Relaxed structures from a DFT study of these cases:
- N on O's site with added H near the interface of amorphous Al2O3 on amorphous InGa3Zn2O8
- N on O's site near the interface of amorphous Al2O3 on amorphous InGa3Zn2O8

They can include metastable forms and reference structures, such as a clean host or a free molecule. Learned potentials proposed many of the starting structures, and made any amorphous part.

A periodic cell (Al52Ga30HIn10NO157Zn20, charge +6), relaxed in r2SCAN:
271
Lattice="11 0 0 0 11 0 0 0 25.3497" pbc="T T T"
Ga 8.244 3.867 0.191
O 7.755 9.388 0.209
O 0.263 9.871 0.28
In 2.478 3.814 0.355
O 5.417 7.052 0.378
Zn 7.393 0.339 0.666
Zn 3.643 0.669 0.757
Ga 5.572 5.206 0.909
Ga 9.507 9.139 0.866
Ga 3.384 7.222 1.022
O 8.796 5.453 1.051
O 5.891 3.248 1.157
In 10.859 6.191 1.222
O 1.471 7.681 1.228
O 3.651 5.308 1.303
O 9.007 2.795 1.5
Zn 10.946 2.862 1.647
O 0.385 0.997 1.723
O 3.021 2.317 1.733
Zn 1.437 9.62 1.882
O 3.206 10.282 2.012
O 8.905 10.588 2.05
O 6.221 0.497 2.272
O 0.578 4.521 2.338
O 9.721 7.825 2.258
Zn 8.14 6.483 2.587
Ga 6.053 2.264 2.667
O 3.923 7.732 2.75
O 5.932 5.514 2.783
Ga 10.219 0.411 3.033
O 7.072 8.036 2.972
Zn 8.796 3.804 3.066
Zn 4.176 4.708 3.239
In 7.216 10.031 3.405
Ga 2.779 2.06 3.507
Ga 5.545 7.228 3.497
O 0.27 9.844 3.519
Ga 3.835 10.087 3.674
O 4.603 2.796 3.847
O 7.302 2.788 3.919
O 0.782 6.821 3.897
Ga 10.506 8.116 3.894
O 9.991 1.893 4.139
Ga 1.029 4.931 4.065
O 8.891 5.392 4.069
Zn 2.642 7.224 4.192
O 2.864 0.537 4.53
O 1.645 3.048 4.518
O 2.917 5.311 4.542
O 5.417 9.772 4.514
O 8.582 10.774 4.821
Ga 8.296 1.637 5.046
O 2.928 8.938 5.004
Zn 1.396 10.203 5.006
O 5.209 7.17 5.325
Ga 5.498 2.773 5.499
O 9.969 8.189 5.625
Zn 10.884 2.766 5.691
O 6.556 1.292 5.818
O 0.367 4.777 5.834
In 8.129 4.9 5.905
Ga 4.558 8.796 5.998
O 6.167 4.319 6.141
O 8.863 2.898 6.381
In 2.41 4.105 6.395
Zn 10.693 6.501 6.552
In 9.048 9.728 6.609
Zn 2.601 0.886 6.738
O 4.028 2.512 6.709
Zn 5.046 5.817 6.684
O 0.993 10.607 6.777
O 4.36 10.559 6.921
Ga 6.151 0.038 7.043
O 7.013 9.423 7.146
O 1.232 2.422 7.163
O 9.018 5.985 7.373
O 1.184 7.344 7.417
O 3.476 5.272 7.666
O 9.103 0.446 7.81
O 4.288 8.175 7.818
Ga 0.914 9.082 7.781
In 8.194 2.294 8.34
O 6.142 6.154 8.287
Zn 2.788 6.909 8.351
O 6.23 1.293 8.505
Ga 4.558 2.134 8.458
O 10.139 9.138 8.55
In 6.353 8.138 8.699
Ga 3.894 9.916 8.677
Ga 0.609 2.667 8.843
O 3.312 0.868 8.945
Zn 9.082 5.185 9.083
O 2.162 9.405 9.074
O 9.929 3.315 9.23
O 7.462 3.995 9.499
Ga 5.861 4.88 9.529
Ga 9.809 10.865 9.477
O 1.701 3.896 9.716
O 5.435 9.787 9.732
O 0.256 1.076 9.837
O 4.628 3.45 9.751
Zn 1.855 0.07 10.121
O 7.882 7.953 10.107
Ga 9.713 8.098 10.126
O 10.245 6.356 10.21
Zn 6.607 0.239 10.303
O 8.429 0.939 10.299
O 2.415 6.844 10.727
Ga 3.07 3.258 10.761
O 10.259 9.661 11.041
H 7.83 3.943 11.052
In 0.802 5.364 11.125
O 5.602 5.987 11.066
In 9.731 2.348 11.215
O 2.694 9.962 11.489
O 2.716 1.67 11.627
Zn 7.123 7.07 11.63
Ga 3.918 6.191 11.72
Zn 4.03 0.098 11.903
O 8.425 3.926 11.861
O 5.739 0.695 12.001
O 0.293 3.492 12.026
Ga 2.251 8.315 11.976
O 3.197 4.537 12.112
O 10.45 1.046 12.729
O 5.932 3.25 12.655
Ga 1.282 1.55 12.816
Ga 10.829 10.027 12.819
O 3.674 7.539 12.962
O 0.738 8.358 13.046
O 7.944 7.48 13.188
O 0.578 5.757 13.272
N 5.62 4.072 13.479
Ga 6.42 0.888 13.642
Al 8.161 3.566 13.55
O 1.429 10.89 13.655
O 8.026 1.808 13.757
Al 0.314 4.102 13.774
Zn 3.424 3.904 13.898
O 1.625 2.844 14.045
O 6.639 4.617 14.124
O 9.638 10.077 14.233
O 9.667 3.841 14.31
Al 0.515 7.155 14.366
Ga 7.157 8.52 14.357
O 6.649 10.27 14.471
Ga 9.536 0.949 14.615
Al 3.666 7.54 14.771
O 4.002 5.698 15.035
O 5.659 7.55 15.146
O 3.298 9.288 15.217
O 5.577 1.451 15.279
O 1.991 6.913 15.285
Al 1.928 10.496 15.297
O 10.265 7.572 15.565
O 10.684 1.935 15.774
O 3.238 3.457 15.788
O 0.783 4.35 15.763
Al 5.579 5.754 15.796
Al 1.536 2.519 15.919
Al 9.782 9.383 15.899
Al 2.407 5.277 15.963
O 2.392 0.982 16.115
O 8.036 8.403 16.122
Al 6.564 0.111 16.156
O 8.512 0.116 16.192
Al 9.925 3.633 16.167
O 0.522 9.849 16.18
Al 4.708 2.62 16.383
O 8.905 5.154 16.36
O 8.228 2.854 16.478
O 5.76 4.09 16.551
Al 8.969 6.867 16.568
Al 3.979 9.36 16.865
O 5.647 9.811 16.867
Al 6.27 8.126 16.981
Al 7.452 4.323 17.121
O 6.766 6.312 17.052
O 4.265 7.645 17.234
Al 8.402 1.408 17.433
O 6.71 1.093 17.732
O 2.711 5.379 17.686
O 2.806 10.157 17.757
O 4.259 1.86 17.927
O 1.552 2.667 17.861
Al 1.06 9.608 17.923
O 10.13 3.381 18.043
Al 2.64 0.955 18.16
O 1.482 7.871 18.204
Al 3.021 7.021 18.35
O 9.117 6.764 18.423
O 10.293 9.106 18.359
Al 1.524 4.361 18.541
O 0.856 0.3 18.567
O 0.236 5.564 18.647
O 6.852 8.278 18.635
O 9.413 0.923 18.717
Al 10.953 1.89 18.658
O 7.74 4.708 18.832
Al 9.592 4.85 18.946
Al 7.293 6.562 18.899
Al 10.884 7.359 18.941
Al 5.604 1.575 19.047
Al 9.545 10.304 19.473
O 4.625 9.122 19.757
Al 6.347 9.582 19.819
O 2.935 0.683 19.99
O 3.542 6.682 19.979
O 6.045 6.227 20.099
O 6.174 2.853 20.157
O 2.055 4.185 20.219
O 8.053 9.964 20.234
O 5.952 0.382 20.275
O 0.459 1.97 20.341
Al 1.124 0.198 20.491
O 1.839 9.482 20.457
Al 6.08 4.552 20.687
O 9.756 4.739 20.682
O 0.068 7.343 20.698
Al 3.527 10.099 20.769
Al 4.948 7.59 20.903
O 10.473 10.487 20.898
Al 2.998 5.436 21.051
Al 1.388 2.969 21.354
O 6.375 8.637 21.44
Al 6.727 1.596 21.511
O 4.418 4.462 21.495
Al 0.041 5.75 21.614
Al 1.601 8.084 21.577
O 3.491 8.416 21.926
Al 7.756 9.589 21.948
O 8.354 2.336 21.956
O 1.794 6.26 22.02
Al 8.875 4.171 22.133
O 7.216 4.834 22.053
O 1.171 0.312 22.313
O 2.694 2.423 22.419
O 0.447 4.005 22.39
O 4.016 10.921 22.44
Al 10.709 10.219 22.645
O 7.066 0.086 22.701
Al 4.203 3.225 22.706
O 5.678 2.3 22.819
O 5.082 6.653 22.774
O 9.184 9.056 22.804
O 9.772 5.917 22.876
Al 2.604 0.755 23.096
O 0.807 8.779 23.076
Al 6.543 5.847 23.341
Al 4.173 8.006 23.486
Al 5.441 10.845 23.5
Al 8.793 1.718 23.569
Al 9.272 7.439 23.571
O 10.093 0.554 23.927
O 9.325 3.556 23.925
O 7.553 7.163 23.963
Al 0.076 3.991 24.078
O 5.395 9.169 24.1
O 4.146 3.489 24.445
Al 5.773 2.57 24.742
O 6.611 4.627 24.688
O 2.894 7.907 24.666
O 2.223 0.491 24.767
O 7.553 1.945 24.832
Al 1.065 8.338 24.802
O 5.208 0.833 24.962
O 0.664 2.611 25.044
O 0.943 5.186 25.015
O 10.272 7.678 25.013
Al 6.572 8.219 25.025
Al 0.501 0.732 25.243

A periodic cell (Al52Ga30HIn10NO157Zn20, charge +5, net moment 1 μB), relaxed in r2SCAN:
271
Lattice="11 0 0 0 11 0 0 0 25.3497" pbc="T T T"
Ga 8.253 3.87 0.197
O 7.766 9.367 0.218
In 2.486 3.794 0.342
O 0.278 9.862 0.292
O 5.43 7.037 0.392
Zn 7.398 0.319 0.66
Zn 3.651 0.654 0.763
Ga 5.572 5.187 0.91
Ga 9.516 9.117 0.884
Ga 3.385 7.199 1.033
O 8.801 5.457 1.051
O 5.871 3.223 1.151
In 10.862 6.176 1.228
O 1.474 7.665 1.234
O 3.652 5.287 1.303
O 8.998 2.792 1.511
Zn 10.939 2.865 1.635
O 0.38 1 1.718
O 3.008 2.302 1.738
Zn 1.454 9.601 1.894
O 3.225 10.261 2.019
O 8.912 10.563 2.077
O 6.222 0.454 2.259
O 0.583 4.51 2.346
O 9.733 7.806 2.279
Zn 8.154 6.443 2.623
Ga 6.036 2.221 2.653
O 5.928 5.491 2.784
O 3.917 7.708 2.759
Ga 10.237 0.4 3.034
O 7.085 8.006 2.991
Zn 8.781 3.735 3.119
Zn 4.186 4.674 3.255
In 7.222 10.005 3.426
Ga 2.762 2.032 3.517
Ga 5.545 7.21 3.495
O 0.287 9.836 3.528
Ga 3.839 10.063 3.695
O 4.593 2.747 3.843
O 7.278 2.702 3.927
O 0.792 6.803 3.921
Ga 10.523 8.109 3.915
Ga 1.038 4.903 4.078
O 8.855 5.333 4.105
O 9.971 1.858 4.156
Zn 2.659 7.192 4.23
O 2.857 0.505 4.529
O 1.627 3.011 4.54
O 5.424 9.748 4.531
O 2.92 5.27 4.555
O 8.556 10.726 4.89
O 2.936 8.914 5.029
Zn 1.409 10.181 5.034
Ga 8.28 1.587 5.08
O 5.178 7.153 5.316
Ga 5.475 2.71 5.503
O 9.982 8.184 5.643
Zn 10.862 2.75 5.723
O 0.369 4.756 5.841
O 6.554 1.26 5.898
In 8.086 4.879 5.962
Ga 4.564 8.768 6.042
O 6.117 4.293 6.082
O 8.858 2.864 6.392
In 2.381 4.07 6.441
Zn 10.71 6.486 6.549
O 3.989 2.468 6.703
Zn 5.006 5.798 6.66
In 9.035 9.682 6.684
Zn 2.528 0.862 6.844
O 0.96 10.579 6.797
O 4.375 10.505 6.956
Ga 6.168 10.967 7.108
O 1.174 2.417 7.239
O 7.019 9.349 7.256
O 9.052 5.959 7.377
O 1.189 7.328 7.429
O 3.459 5.26 7.683
Ga 0.892 9.058 7.818
O 9.059 0.403 7.917
O 4.297 8.13 7.874
O 6.182 6.132 8.188
In 8.163 2.26 8.35
Ga 4.542 2.074 8.438
Zn 2.773 6.896 8.415
O 6.199 1.24 8.549
O 10.122 9.115 8.589
Ga 3.909 9.859 8.72
O 3.286 0.822 8.923
Ga 0.539 2.621 8.943
In 6.354 8.052 8.863
Zn 9.078 5.147 9.082
O 2.16 9.364 9.093
O 9.873 3.279 9.327
O 7.438 3.967 9.334
Ga 5.849 4.844 9.42
Ga 9.77 10.919 9.611
O 4.592 3.425 9.683
O 1.64 3.908 9.727
O 5.46 9.763 9.776
O 0.283 1.012 9.879
Zn 1.874 0.025 10.144
Ga 9.693 8.051 10.111
O 10.274 6.318 10.229
O 7.909 7.648 10.228
Zn 6.535 0.274 10.376
O 8.357 1.012 10.396
Ga 3.053 3.292 10.704
O 2.435 6.863 10.713
O 5.609 5.98 10.921
O 10.158 9.637 11.068
In 0.839 5.369 11.164
In 9.302 2.666 11.372
Zn 7.595 6.194 11.524
O 2.797 9.936 11.471
O 2.647 1.732 11.6
Ga 3.982 6.201 11.672
Ga 2.289 8.317 11.997
Zn 3.932 0.215 12.057
O 5.65 0.843 12.052
O 0.157 3.518 12.059
O 5.77 3.569 12.058
O 8.255 4.383 12.085
O 3.159 4.574 12.065
O 10.27 1.149 12.693
Ga 1.081 1.71 12.659
Ga 10.798 10.06 12.786
O 3.699 7.504 12.948
N 5.421 3.274 13.109
O 0.775 8.399 13.085
O 7.761 7.271 13.227
O 0.575 5.788 13.294
O 1.342 10.992 13.494
Ga 6.432 1.042 13.665
O 7.984 2.058 13.751
Zn 3.422 3.825 13.83
Al 8.11 3.91 13.781
Al 0.299 4.149 13.829
H 7.543 6.462 13.773
O 1.6 2.874 13.995
O 9.593 10.106 14.174
Ga 7.099 8.571 14.341
O 6.965 5.023 14.444
Al 0.566 7.175 14.405
O 6.69 10.332 14.36
Ga 9.509 1.042 14.544
O 9.696 3.939 14.461
Al 3.713 7.487 14.757
O 4.083 5.627 14.962
O 5.647 7.576 15.105
O 3.239 9.277 15.106
Al 1.889 10.516 15.118
O 5.598 1.428 15.326
O 2.052 6.856 15.286
Al 5.757 5.607 15.566
O 10.255 7.57 15.558
O 10.694 1.934 15.778
O 3.267 3.423 15.75
O 0.851 4.321 15.816
Al 9.761 9.4 15.823
O 2.435 0.946 15.936
Al 1.574 2.473 15.871
Al 2.511 5.211 15.949
O 8.033 8.436 16.05
Al 6.57 0.081 16.124
O 8.503 0.155 16.124
O 0.515 9.87 16.076
Al 10.014 3.649 16.259
Al 4.729 2.618 16.394
O 8.323 2.902 16.648
O 5.776 4.049 16.616
Al 8.94 6.911 16.619
O 9.078 5.172 16.666
Al 3.919 9.405 16.748
O 5.604 9.784 16.74
Al 6.134 8.068 16.937
O 6.817 6.312 16.995
Al 7.456 4.37 17.16
O 4.202 7.685 17.163
Al 8.394 1.368 17.425
O 6.73 0.993 17.744
O 2.658 5.355 17.681
O 2.813 10.201 17.72
O 1.629 2.569 17.821
Al 1.059 9.649 17.815
O 4.287 1.825 17.924
O 10.401 3.48 18.132
Al 2.671 0.963 18.205
O 1.478 7.943 18.177
Al 2.974 7.016 18.288
O 10.288 9.161 18.297
Al 1.338 4.341 18.431
O 9.058 6.889 18.498
O 0.866 0.268 18.579
O 0.211 5.713 18.613
O 6.767 8.306 18.567
O 9.438 0.96 18.703
Al 0.011 1.864 18.658
O 7.704 4.758 18.891
Al 9.579 4.973 18.878
Al 7.267 6.622 18.899
Al 10.88 7.455 18.948
Al 5.634 1.554 19.037
Al 9.558 10.328 19.456
O 4.617 9.136 19.771
Al 6.337 9.585 19.8
O 3.521 6.704 19.92
O 2.943 0.679 20.012
O 6.213 2.836 20.133
O 1.953 4.187 20.133
O 6.025 6.261 20.094
O 8.059 9.95 20.196
O 5.955 0.376 20.285
O 0.471 1.922 20.349
Al 1.132 0.17 20.508
O 1.864 9.482 20.513
Al 6.132 4.559 20.613
O 9.761 4.779 20.629
O 0.071 7.395 20.707
Al 3.537 10.105 20.788
Al 2.975 5.403 20.923
Al 4.926 7.595 20.88
O 10.472 10.468 20.898
Al 1.372 2.981 21.32
O 4.412 4.449 21.393
O 6.386 8.625 21.419
Al 6.737 1.599 21.509
Al 0.04 5.764 21.562
Al 1.624 8.066 21.587
O 3.514 8.374 21.943
Al 7.763 9.584 21.921
O 8.376 2.327 21.951
O 7.239 4.824 22.02
O 1.803 6.22 21.959
Al 8.913 4.17 22.092
O 1.167 0.3 22.334
O 2.689 2.443 22.39
O 0.395 3.981 22.363
O 4.012 10.915 22.45
Al 10.714 10.2 22.648
O 7.062 0.075 22.688
Al 4.208 3.254 22.66
O 5.684 2.322 22.799
O 5.101 6.606 22.802
O 9.182 9.051 22.799
O 9.795 5.919 22.857
Al 2.605 0.777 23.092
O 0.814 8.755 23.089
Al 6.573 5.817 23.327
Al 4.194 7.955 23.5
Al 5.443 10.817 23.497
Al 8.809 1.727 23.574
Al 9.287 7.432 23.565
O 10.093 0.544 23.937
O 9.322 3.56 23.93
O 7.573 7.138 23.964
Al 0.075 3.997 24.063
O 5.409 9.142 24.099
O 4.146 3.494 24.412
Al 5.774 2.566 24.719
O 6.622 4.603 24.687
O 2.904 7.883 24.676
O 2.232 0.51 24.768
O 7.556 1.927 24.828
Al 1.073 8.322 24.812
O 5.205 0.827 24.944
O 0.658 2.613 25.036
O 0.949 5.18 25.009
O 10.275 7.671 25.02
Al 6.589 8.193 25.025
Al 0.506 0.726 25.24

A periodic cell (Al52Ga30HIn10NO157Zn20, charge +5, net moment 1 μB), relaxed in r2SCAN:
271
Lattice="11 0 0 0 11 0 0 0 25.3497" pbc="T T T"
Ga 8.257 3.877 0.191
O 7.77 9.372 0.217
O 0.279 9.864 0.288
In 2.488 3.799 0.35
O 5.431 7.047 0.39
Zn 7.412 0.324 0.666
Zn 3.65 0.646 0.757
Ga 5.574 5.194 0.91
Ga 9.521 9.116 0.883
Ga 3.398 7.213 1.029
O 5.876 3.224 1.147
O 8.814 5.457 1.052
In 10.876 6.18 1.235
O 1.483 7.668 1.226
O 3.657 5.295 1.301
O 9.003 2.791 1.497
Zn 10.941 2.857 1.634
O 0.389 0.994 1.713
O 3.013 2.295 1.732
Zn 1.456 9.601 1.892
O 3.239 10.234 1.996
O 8.917 10.561 2.079
O 6.227 0.445 2.261
O 0.6 4.497 2.337
O 9.74 7.809 2.279
Ga 6.037 2.215 2.645
Zn 8.162 6.448 2.618
O 5.931 5.488 2.784
O 3.928 7.706 2.767
Ga 10.251 0.388 3.032
O 7.089 7.998 3.002
Zn 8.779 3.743 3.099
Zn 4.19 4.671 3.252
In 7.228 9.997 3.434
Ga 2.77 2.017 3.511
Ga 5.551 7.2 3.518
O 0.297 9.828 3.533
Ga 3.851 10.028 3.676
O 4.596 2.743 3.834
O 7.291 2.698 3.904
O 0.79 6.788 3.889
Ga 10.528 8.1 3.922
O 9.984 1.847 4.146
Ga 1.035 4.891 4.074
O 8.863 5.331 4.096
Zn 2.652 7.177 4.221
O 2.88 0.481 4.499
O 1.634 2.992 4.541
O 2.917 5.257 4.548
O 5.428 9.717 4.537
O 8.569 10.718 4.895
O 2.933 8.894 5.024
Zn 1.431 10.19 5.033
Ga 8.285 1.58 5.052
O 5.18 7.12 5.338
Ga 5.471 2.698 5.494
O 9.984 8.163 5.649
Zn 10.868 2.733 5.718
O 0.364 4.743 5.833
O 6.55 1.24 5.856
In 8.096 4.869 5.951
Ga 4.543 8.733 6.049
O 6.128 4.278 6.056
O 8.861 2.847 6.37
In 2.377 4.046 6.429
Zn 10.709 6.467 6.587
O 4.003 2.453 6.707
Zn 4.997 5.746 6.682
In 9.074 9.688 6.693
O 0.957 10.564 6.795
Zn 2.522 0.837 6.908
O 4.377 10.464 6.967
Ga 6.165 10.937 7.05
O 1.174 2.4 7.245
O 7.052 9.342 7.238
O 9.05 5.918 7.391
O 1.214 7.322 7.41
O 3.437 5.22 7.69
Ga 0.909 9.044 7.828
O 9.09 0.404 7.948
O 4.312 8.094 7.888
O 6.152 6.045 8.221
In 8.187 2.262 8.32
Ga 4.579 2.067 8.434
Zn 2.776 6.863 8.428
O 6.231 1.209 8.514
O 10.143 9.107 8.595
In 6.401 7.984 8.801
Ga 3.939 9.82 8.75
O 3.322 0.816 8.909
Ga 0.551 2.601 8.954
O 2.173 9.374 9.095
Zn 9.034 5.195 9.152
O 9.883 3.251 9.332
O 7.47 3.911 9.38
Ga 5.909 4.816 9.528
Ga 9.824 10.9 9.618
O 4.647 3.37 9.739
O 1.65 3.888 9.742
O 5.525 9.692 9.754
O 0.336 0.987 9.899
O 7.949 7.494 10.107
Ga 9.69 8.028 10.131
Zn 1.977 0.049 10.184
Zn 6.659 0.098 10.23
O 10.362 6.325 10.176
O 8.352 0.953 10.451
Ga 3.076 3.301 10.707
O 2.466 6.855 10.689
O 5.64 5.962 10.997
O 10.164 9.626 11.064
In 0.861 5.367 11.163
In 9.27 2.681 11.351
O 2.983 9.889 11.399
O 2.651 1.748 11.614
H 5.187 1.626 11.75
Ga 3.997 6.211 11.688
Zn 7.54 6.339 11.778
Ga 2.308 8.331 11.937
O 0.135 3.522 12.078
O 8.282 4.409 12.052
O 3.154 4.585 12.068
O 5.374 0.796 12.211
O 5.767 3.526 12.194
Ga 1.066 1.818 12.636
Zn 3.463 0.165 12.656
O 10.346 1.089 12.696
Ga 10.787 10.083 12.768
O 3.676 7.51 12.953
O 8.027 7.638 13.032
O 0.816 8.477 13.071
N 5.487 3.483 13.331
O 0.581 5.828 13.281
O 1.584 0.07 13.504
Ga 6.444 1.075 13.731
O 8.004 2.059 13.678
Al 8.114 3.945 13.729
Zn 3.441 3.925 13.864
Al 0.295 4.201 13.854
O 1.609 2.927 14.005
Ga 7.156 8.566 14.221
O 9.672 10.16 14.217
O 6.791 4.887 14.325
O 9.682 3.948 14.447
Al 0.565 7.228 14.38
O 6.676 10.364 14.364
Ga 9.517 1.058 14.565
Al 3.724 7.53 14.759
O 4.062 5.673 14.975
O 5.678 7.598 15.064
O 3.287 9.344 15.106
Al 1.917 10.556 15.201
O 2.044 6.922 15.282
O 5.585 1.462 15.356
Al 5.757 5.655 15.527
O 10.269 7.594 15.56
O 10.702 1.968 15.77
O 3.254 3.471 15.773
O 0.833 4.376 15.803
Al 9.778 9.398 15.842
Al 1.571 2.538 15.881
O 2.424 1.002 16.024
Al 2.49 5.277 15.955
O 8.043 8.478 16.048
Al 6.576 0.1 16.135
O 8.491 0.208 16.117
O 0.534 9.888 16.094
Al 9.986 3.666 16.251
Al 4.723 2.678 16.414
O 8.288 2.915 16.614
O 5.761 4.108 16.63
O 9.052 5.186 16.604
Al 8.925 6.922 16.578
Al 3.952 9.405 16.772
O 5.623 9.806 16.758
O 6.857 6.337 16.939
Al 6.226 8.112 16.869
Al 7.447 4.392 17.147
O 4.209 7.685 17.128
Al 8.381 1.404 17.435
O 2.665 5.389 17.685
O 2.817 10.205 17.708
O 6.723 1.012 17.759
O 1.606 2.629 17.833
Al 1.067 9.656 17.84
O 4.28 1.867 17.932
O 10.329 3.476 18.115
Al 2.662 0.987 18.165
O 1.482 7.946 18.183
Al 2.997 7.045 18.289
O 10.293 9.173 18.291
Al 1.378 4.374 18.455
O 9.069 6.887 18.471
O 6.776 8.313 18.544
O 0.869 0.299 18.561
O 0.211 5.7 18.613
O 9.436 0.968 18.697
Al 10.998 1.893 18.655
O 7.705 4.777 18.873
Al 9.576 4.972 18.886
Al 7.272 6.636 18.881
Al 10.877 7.451 18.934
Al 5.62 1.571 19.045
Al 9.557 10.339 19.448
O 4.617 9.146 19.747
Al 6.339 9.595 19.779
O 3.531 6.716 19.923
O 2.945 0.696 19.986
O 6.212 2.852 20.136
O 1.973 4.207 20.149
O 6.033 6.273 20.082
O 8.058 9.96 20.184
O 5.949 0.386 20.285
O 0.471 1.948 20.344
Al 1.136 0.194 20.493
O 1.864 9.499 20.49
Al 6.129 4.576 20.616
O 9.761 4.785 20.634
O 0.072 7.401 20.695
Al 3.541 10.124 20.768
Al 2.985 5.428 20.943
Al 4.932 7.609 20.871
O 10.475 10.485 20.885
Al 1.379 2.994 21.323
O 4.418 4.465 21.404
O 6.384 8.64 21.402
Al 6.738 1.61 21.507
Al 0.041 5.777 21.565
Al 1.623 8.085 21.574
O 8.376 2.339 21.949
O 3.514 8.395 21.928
Al 7.762 9.595 21.91
O 7.237 4.838 22.02
O 1.804 6.246 21.963
Al 8.91 4.184 22.097
O 1.171 0.315 22.319
O 2.695 2.451 22.388
O 0.408 4 22.365
O 4.016 10.928 22.436
Al 10.716 10.214 22.636
O 7.066 0.084 22.681
Al 4.212 3.262 22.665
O 5.685 2.327 22.8
O 5.101 6.626 22.791
O 9.183 9.06 22.786
O 9.789 5.931 22.852
Al 2.608 0.783 23.085
O 0.816 8.771 23.078
Al 6.569 5.831 23.327
Al 4.191 7.975 23.487
Al 5.445 10.83 23.489
Al 8.81 1.732 23.569
Al 9.285 7.444 23.562
O 10.097 0.55 23.927
O 9.327 3.567 23.925
O 7.571 7.151 23.96
Al 0.082 3.998 24.065
O 5.412 9.154 24.089
O 4.148 3.501 24.415
Al 5.774 2.567 24.721
O 6.625 4.617 24.688
O 2.908 7.895 24.668
O 2.233 0.505 24.758
O 7.558 1.929 24.823
Al 1.077 8.329 24.804
O 5.203 0.831 24.939
O 0.662 2.611 25.033
O 0.952 5.182 25.009
O 10.279 7.675 25.014
Al 6.587 8.205 25.022
Al 0.51 0.726 25.235
